PET-OMAD-S (machine-learned potential) predicts that In substituting for W in NbWSe2Te2 in P-6m2 (1 in 4) (remark: doubtful: it includes the strain energy of another functional's geometry) has a substitution energy of 2.33 eV.